| Compound | System | Theory | Remark | Result |
|---|---|---|---|---|
| HfO$_{2}$:Ca,Ta (6.25 and 12.5 cat%, respectively) in the monoclinic P21/c phase | fully relaxed Hf$_{26}$Ta$_{4}$Ca$_{2}$O$_{64}$ supercell, one special quasi-random structure | r2SCAN+rVV10 | - | CN_eff(Ta) 6.3; average bond length of Ta 2.032 Å; CN_eff(Hf) 6.7; average bond length of Hf 2.124 Å; CN_eff(Ca) 6.8; average bond length of Ca 2.284 Å |
| gas-phase dissociative electron attachment e⁻ + La(NMe2)2(OH) → La(NMe2)2⁻ + OH | - | CCSD(T)//ωB97X-D3(BJ) | not checked against measurements | thermodynamic threshold energy at 0 K 4.41 eV |